[r²SCAN+rVV10] AgHg2InS4 (Cm): number of 4d electrons per silver atom in filled states = 9.8, normalized first moment of the occupied Ag 4d projected density of states about E_F = -3.18 eV, number of 5d electrons per mercury atom in filled states = 9.9, normalized first moment of the occupied Hg 5d projected density of states about E_F = -6.88 eV, number of 5s electrons per indium atom in filled states = 1.0, normalized first moment of the occupied In 5s projected density of states about E_F = -7.14 eV
[r²SCAN] Sr2Zn3 (Cmce): average Bader charge of Sr = 1.24 e, average Bader charge of Zn = -0.83 e
[r²SCAN+rVV10] CdF2·H2O (Cmc2_1): electron effective mass = 0.43 mₑ
[r²SCAN] Sc2AgAu2 (P4/mbm): average Bader volume per Sc atom = 11.1 Å^3, average Bader volume per Ag atom = 23.4 Å^3, average Bader volume per Au atom = 26.5 Å^3
[r²SCAN] TlCdHfF7 (Cmcm): Hf–F nearest-neighbor distance = 2.01 Å, Cd–F nearest-neighbor distance = 2.23 Å, Tl–F nearest-neighbor distance = 2.96 Å
[r²SCAN+rVV10] ordered Sn2.5Ge0.5Sb2 (I4/mmm): mean ε2 over 800–2500 nm (interband only, no Drude term) = 58
[r²SCAN+rVV10] CsRb2CuCl5 (Ibam): m_h* (∥ b) = 2.5 mₑ, c-axis hole effective mass = 4.2 mₑ, m_h* (∥ a) = 33 mₑ
[r²SCAN] La2Ni15Rh2 (R-3m): number of 5d electrons per lanthanum atom in filled states = 2.5, normalized first moment of the occupied La 5d projected density of states about E_F = -2.88 eV, number of 4f electrons per lanthanum atom in filled states = 0.2, normalized first moment of the occupied La 4f projected density of states about E_F = -1.90 eV, number of 3d electrons per nickel atom in filled states = 8.8, normalized first moment of the occupied Ni 3d projected density of states about E_F = -2.12 eV
[r²SCAN] La3YCo (C2/m): average Bader charge of La = 0.35 e, average Bader charge of Y = 0.74 e, average Bader charge of Co = -1.78 e
[r²SCAN] Sc2NiB6 (Pbam): mean ε2 over 800–2500 nm (interband only, no Drude term) = 29
[r²SCAN] Mg6AuGa2 (P-62m): DOS at the Fermi level = 0.35 per eV per atom
[r²SCAN] Y4GaGeN (Cmcm): volume-normalised absorption cross-section of a small spherical particle in water over 400–700 nm = 19 μm²/μm³, volume-normalised absorption cross-section of a small spherical particle in water over 700–1350 nm = 5.3 μm²/μm³